Experimentally, unstrained LaNiBN (P4/nmm) has a band gap of 0 eV (a metal, no gap).
Task: estimate the PBE result for tetragonal LaNiBN (P4/nmm, #129) ((110) plane strained biaxially by +0.8%).
Answer: calculated band gap 0.00 eV